With CHGNet 0.3.0 (machine-learned potential), we obtain for Ca3CoNb2O9 (P-3m1) (remark: without LO-TO splitting) a top zone-centre optical mode of 909 cm^-1. With AM05, we obtain for La2Zn5Al3 (P-4m2) (remark: doubtful) a density of states within about 0.2 eV of the Fermi energy of 0.390 states/eV per atom. Calculations on Ac2Lu4O8IBr (I4/mmm) with GGA-PBEsol yield an average volume per atom of 18.3 Å³/atom. Calculations on Ca4Hf3TiO11 (Pm) with MACE-MPA-0 (machine-learned potential) yield a lowest optical phonon frequency at Γ (imaginary shown as negative) of -108.8 cm^-1. With revPBE0, we obtain for C26H18N4Ni (Cmc2_1) (P = 1 GPa) (remark: doubtful: the k-mesh, or the interpolation on it, may be too coarse) a calculated bandgap energy of 2.70 eV. With GGA-PBEsol, we obtain for PdCu (Pnma) an E − E(CsCl-type) of 19.84 meV/atom. Calculations on Hf2Pd3Au4 (C2/m) with GGA-PBEsol yield a B0 of 189 GPa. Calculations on Hf3InN (Pm-3m) with GGA-PBEsol yield a formation enthalpy of -0.86 eV/atom. With sX-LDA, we obtain for Hg2SeTe (I-42m) a calculated bandgap energy of 0.00 eV. With GGA-PBEsol, we obtain for Ti4SnC2Se (P-6m2) (P = 5 GPa) an average volume per atom of 13.4 Å³/atom. With GGA-PBEsol, we obtain for Ba2BiTaO6 (R-3) a CBM effective mass of 0.48 m₀. Calculations on Y3CoO (P4/mbm) with PET-OMat-S (machine-learned potential) (remark: without LO-TO splitting) yield a top zone-centre optical mode of 376 cm^-1. With HSE06 hybrid DFT, we obtain for Bi2AsS2 (C2/m) a strong optical absorption onset E_onset at 10 μm⁻¹ of 1.675 eV, a reflectance (589 nm) of 39.41 %, a RI at 589 nm of 4.253, an Im(ñ) at 589 nm of 0.695, a RI at 193 nm of 1.054 and an Im(ñ) at 193 nm of 2.319. Calculations on Nb6CuP2 (P-62m) with PBEsol+DMFT yield a largest paramagnetic-state d-shell local moment at long times of 0.138 Bohr magnetons, a largest instantaneous d-shell moment m_inst of 1.740 Bohr magnetons and a QP mass enhancement of 1.113. Calculations on ReTiSe4 (Cmmm) with OFR2 yield a density of states within about 0.2 eV of the Fermi energy of 0.793 states/eV per atom. With r2SCAN meta-GGA, we obtain for Mg2LaAu2Ga2 (R-3m) (in the Mg2HfAu2Ga2 lattice) a density of states within about 0.2 eV of the Fermi energy of 0.523 states/eV per atom. With r2SCAN meta-GGA, we obtain for Zr4HfTaMo2C8 (C2/m) (biaxial ε∥ = +1%, (001) plane) an a of 11.30 Å, a cell parameter along the b axis of 6.519 Å, a unit-cell parameter c of 6.467 Å, a D_calc of 8.680 g/cm³, an average nearest-neighbor distance ⟨dNN⟩ of 2.271 Å and a distance from zirconium to the closest atom in its first coordination shell of 2.310 Å. Calculations on Sc4CoCu3 (P4/mmm) (-3.6% biaxial strain in the (001) plane) with PBEsol+DMFT yield a largest paramagnetic-state d-shell local moment at long times of 0.253 Bohr magnetons, a largest instantaneous d-shell moment m_inst of 1.406 Bohr magnetons and a QP mass enhancement of 1.153. With r2SCAN meta-GGA, we obtain for HgZn6Se7 (R3m) a calculated minimum vertical band gap of 0.800 eV. Calculations on Sc2SbSe (R-3m) (biaxially strained by -3.6% in the (11-20) plane, cell otherwise fixed) with r2SCAN meta-GGA yield an average nearest-neighbor distance ⟨dNN⟩ of 2.705 Å, a distance from selenium to the closest atom in its first coordination shell of 2.674 Å and a longest Se bond length in the first coordination shell of 2.734 Å. With DFT-LDA, we obtain for Ga3NAs2 (I-4m2) (biaxial ε∥ = +1.6%, (001) plane) an E_strain of 4.183 meV/atom and an average in-plane stress (tensile positive) of 2.325 GPa. Calculations on FeIr2Al4 (I4/mmm) with r2SCAN meta-GGA yield a D_calc of 9.095 g/cm³, an average nearest-neighbor distance ⟨dNN⟩ of 2.533 Å, an a of 5.842 Å, a unit-cell parameter c of 5.865 Å and a ⟨dNN⟩ (Ir site, 8-fold coordination) of 2.533 Å. With HSE12, we obtain for Mn3NP (Cmcm) ((100)-layered antiferromagnetic order) a net spin moment of 0.00 μ_B/atom. Calculations on ZrW2VSi4 (C2/m) with GGA-PBEsol yield an average volume per atom of 15.2 Å³/atom. With r2SCAN meta-GGA, we obtain for dhcp Co (P6_3/mmc) (non-spin-polarized) a density of states within about 0.4 eV of the Fermi energy of 2.130 states/eV per atom. Calculations on CsBH2F2 (P1) with r2SCAN meta-GGA yield an energy relative to the ordered Imm2 structure of -22.00 meV/atom. Calculations on TiHf5NiPt (Pmm2) with HSE06 hybrid DFT yield a formation enthalpy of -0.24 eV/atom. Calculations on Cs2TeO2F4 (I4/mmm) (P = 4 GPa) with HSE06+BSE yield a ground-state direct-exciton binding energy of 2.670 eV, an excitation energy of the lowest-lying bright excitonic state of 3.247 eV and a n(589 nm) with excitonic effects of 1.662. Calculations on Ti2CrZn (P4/mmm) with MS-PBEl yield a calculated bandgap energy of 0.00 eV. Calculations on TmBi2O4Cl (P4/mmm) with r2SCAN meta-GGA yield a formation enthalpy of -2.17 eV/atom. Calculations on C4HP5 (P21/c) with HSE06+D3(BJ) (remark: doubtful: it includes the strain energy of another functional's geometry) yield a formation enthalpy of 0.70 eV/atom. Calculations on SnGeSSe (Pm) with HSE06 hybrid DFT yield a calculated minimum vertical band gap of 1.017 eV.